YNbO4 (I41/amd) by PBEsol -> m_h* (harmonic average over directions) 1.496 m_e, isotropic shear modulus μ (Hill approximation) 42.45 GPa, Young's modulus E in the Hill approximation 115.3 GPa, c11 234.3 GPa, c12 70.25 GPa
LiGaS2 (P-4m2) by PBEsol+SOC (remark: doubtful) -> m_h* (harmonic average over directions) 0.688 m_e
Mg2Hg2S2SeTe (Cm) by r²SCAN (remark: doubtful) -> m_h* (harmonic average over directions) 0.495 m_e
K3NaH2O2Cl2 (Pm) by r2SCAN+D3(BJ) (remark: doubtful) -> m_h* (harmonic average over directions) 3.543 m_e